First-principles data

With harmonic transition-state theory on optB88-vdW//rev-vdW-DF2, we obtain for iodine transfer from cyclo[C(CH2CH3)(SiI)CHCHCHCH]* to the Ni/Si-terminated NiSi(010) surface (axes b < a < c), giving cyclo[C(CH2CH3)(Si)CHCHCHCH]* + I* (remark: the same calculation in rev-vdW-DF2 missed its lab check on barriers; the saddle has no imaginary mode on a rigid slab) a 200 °C forward rate constant, log10(k/s⁻¹) of 12.1, a 300 °C forward rate constant, log10(k/s⁻¹) of 12.1, a 400 °C forward rate constant, log10(k/s⁻¹) of 12.1 and a log10 of the reverse reaction rate per site in s⁻¹ at unit coverages and 300 °C of 11.6.
Calculations on Co(tmeda) adsorbed on Al/Co-terminated CoAl(110) precovered with 5.5 AlCl per nm² (0.91 nm² cell, tmeda: tetramethylethylenediamine) with RPBE//rev-vdW-DF2 (remark: the same calculation in rev-vdW-DF2 missed its lab check on clean surfaces; an adsorbed state may be short-lived; may include the slab's own magnetism; it binds differently on the clean surface) yield an E_ads − E_ads(clean surface), positive if weaker of 0.98 eV.
Calculations on gaseous Cu(OH)(iPr-amd) (name: (N,N'-diisopropylacetamidinato)(hydroxo)copper) with ωB97M-V without VV10//ωB97X-D3(BJ) (remark: not checked against measurements) yield a mean static electronic polarizability ⟨α⟩ of 22.2 Å³.
Calculations on the Al_Rh-H_i pair in cubic rhodium (Fm-3m) (separated by 4.25 Å, 1 host atom adjacent to both, 6 Rh around H, 108-site supercell) with DFT (r2SCAN) yield a minimum H-Rh distance of 1.94 Å.
Calculations on a Zn–Zn defect pair (Zn_{Al}–Zn_{Al}) in wurtzite aluminum nitride (P6_3mc) (charge 0, spin 1, about Cs symmetry, nucleus: Zn with 4 N at 1.94 to 2.30 Å, part of the defect, 1.98 Å from the atom with the most spin) with hybrid DFT (HSE06) (remark: sensitive to the k-mesh) yield a ⁶⁷Zn electric quadrupole coupling e²qQ/h of 59.2 MHz, an asymmetry parameter of the electric-field-gradient (EFG) tensor of 0.22, a N↑ − N↓ in the atom's Voronoi cell of 0.048 electrons, a l = 0 projected spin population in the atom's PAW sphere of -0.013 electrons, a spin-up minus spin-down p occupation in the atom's PAW sphere of 0.011 electrons and a d-projected spin magnetization within the atom's PAW sphere of 0.049 electrons.
With PBEsol ΔSCF on r2SCAN+rVV10 geometries, we obtain for a surface Si atom (bonded to 3 O, and to O of the adsorbate; 1.6 Å below the adsorbate-free surface's top heavy atom) beside reacted Hf(OiPr)4 (split into C9H21HfO3 (on O) and C3H7O (on Si)) on amorphous SiO2 with 4.1 OH per nm² (coverage 0.34 per nm²) (remark: its lab check passed, but had no case like this; one small patch, and a learned potential made the glass; the surface is metastable, as it has a lower form; other products may be lower) a Si 2p3/2 binding energy (referenced to the vacuum level of the adsorbate-free surface, calibrated to one measured line) of 108.54 eV and a silicon 2p3/2 core-electron binding energy shift (ΔCEBE) from the same level in the substrate of -0.04 eV.
With HISS, we obtain for the W interstitial (W_{i}) in monoclinic hafnium oxide (P2_1/c) (total magnetic moment 1 μB for q = +5 and 0 μB for q = +4) (remark: the spin is unsure; an unsure charge correction; such values missed their lab check) a classical (Franck-Condon) emission energy for radiative electron capture at charge +5 of 3.31 eV and a Franck-Condon photoionization energy for electron release from charge +4 of 5.12 eV.
With r2SCAN ΔSCF, we obtain for a Ga atom (neighbours O at 1.88, 1.99, 2.03 and 2.06 Å; H at 1.58 Å; nearest metal Zn at 2.92 Å; 1.58 Å from the defect) at an O vacancy holding one H (charge +1; as H on metal; the missing O was bonded to 1 In and 2 Ga; nearest metals Ga at 1.9 Å, Ga at 2.2 Å, In at 2.8 Å, In at 3.4 Å and In at 3.5 Å) in a-InGaZnO (In:Ga:Zn = 3:1:1) (remark: not checked against measurements; a learned potential made the glass; without the cell's charged background, about 0.2 eV higher per unit of positive charge) a ΔBE(Ga 2p) relative to the Ga mean in the defect-free film of -0.34 eV.
Calculations on the reaction of adsorbed Al(CH3)3 with adsorbed CuCl to form adsorbed Al(CH3)3Cl and an adsorbed copper atom on Al/Cu-terminated η2-CuAl(001), with cell axes ordered b < c < a with r2SCAN+rVV10//rev-vdW-DF2 (remark: the same calculation in rev-vdW-DF2 missed its lab check; only an estimate, as no saddle converged; further bonds break past the saddle) yield a ΔE‡ from the separately adsorbed reactants of 1.05 eV.
Calculations on the aqueous cleavage of the Si-N bond of SiF3-NHSiF3 (a cluster model of silicon nitride) by OH⁻ (3 further explicit waters, etchant at 1 mol/L, associative path) with ωB97M-V/SMD//B3LYP-D4 (remark: this method missed its lab check) yield a ΔG of the reactant complex vs. separated reactants (25 °C) of -37.0 kJ/mol, a ΔG(separated reactants → TS1) for Si-O formation with 2 H transfers at 25 °C of 3.1 kJ/mol, a ΔG of the first intermediate (adduct) vs. separated reactants at 25 °C of -103.6 kJ/mol, a relative free energy at 25 °C of the adduct formed as the second intermediate, with the sum of the isolated reactants set to zero of -67.5 kJ/mol, a Gibbs energy ΔG at 25 °C of the third TS referenced to the separated reactants (Si–N bond rupture accompanied by 2 hydrogen transfers) of -18.9 kJ/mol and a G(product complex) − G(separated reactants) at 25 °C of -117.4 kJ/mol.
With HISS, we obtain for interstitial O near the interface of amorphous HfO2 on amorphous In2O3 (3.4 Å into the amorphous HfO2 from interface 2, bonded to 3 Hf + 1 O at charge 0, bonded to 3 Hf at charge -2) (remark: one site in one model; a metastable level in HSE06; its depth differs with its charge; the same calculation in HSE06 missed its lab check) a defect level (-1/-2) above EV of a-In2O3 of 2.44 eV.
With r2SCAN+rVV10, we obtain for a neutral As atom on N's site in clean In-adatom InN(0001)-(2×2) surface (periodic surface cell, 1.30 nm²) a net Bader charge on the As atom in the second atomic layer of -0.85 e and a Bader charge of As in the sixth atomic layer of -1.02 e.
With rev-vdW-DF2, we obtain for Cu(hfac)(cod)(ads) → Cu(cyclo[CCH2CH2CHCHCH2CH2CH])(hfac)(ads) + H(ads) on Al-terminated θ-CuAl2(001) bearing 3.8 CH3 per square nanometre (1.83 nm² cell, cod: 1,5-cyclooctadiene, hfac: hexafluoroacetylacetonate) (remark: this method missed its lab check on clean surfaces' barriers; the surface itself rearranges; the search may have missed a lower arrangement of the layer; the barrier may be too low, as DFT didn't follow the whole path; the clean surface was searched harder than the layer; the clean surface's value is doubtful; it binds differently on the clean surface) a coverage-induced shift of the transition-state energy from its clean-surface value, both relative to the gas phase of -0.37 eV.
Calculations on a surface In atom (bonded to 5 O, and to Cl of the adsorbate; 1.7 Å below the adsorbate-free surface's top heavy atom; one of 2 alike) beside reacted SiMe3Cl (split into C3H9Si (on O) and Cl (on In)) on hydroxylated bixbyite In2O3(111) surface with 3.4 bridging OH groups per nm² (adsorption density 0.56 nm⁻²) with HSE06 ΔSCF on r2SCAN+rVV10 geometries (remark: its lab check passed, but had no case like this; its calibration, in a metal, may not carry over; other products may be lower) yield an In 3d5/2 binding energy (referenced to the vacuum level of the adsorbate-free surface, calibrated to one measured line) of 448.68 eV.
With PBE0-D3(BJ)/SMD//B3LYP-D4 with no outer waters, we obtain for the aqueous conversion of [Sc(C2H4NO2)(OH)(H2O)4]⁺ (pentagonal bipyramidal, singlet, ligand bound by 1 amine N and 1 carboxyl O) to [Sc(C2H4NO2)(OH)(H2O)3]⁺ (octahedral, singlet, ligand bound by 1 amine N and 1 carboxyl O) (balanced by liquid water; ligand, in any protonation state: glycinate) (remark: not checked against measurements) a standard Gibbs energy change (ΔG°, 25 °C) of -8.3 kJ/mol.
With r2SCAN+rVV10, we obtain for a surface Ta atom (bonded to H and 5 N; 0.7 Å below the adsorbate-free surface's top heavy atom; one of 2 alike) beside intact adsorbed SiH2(NEt2)2 on bare cubic TaN(100), distorted (coverage 0.65 per nm²) (remark: the thin slab distorts; the surface is metastable, as it has a lower form) a d(Ta–H) of 2.03 Å, a shortest Ta–N bond length of 2.18 Å and a largest bond length d(Ta–N) of 2.38 Å.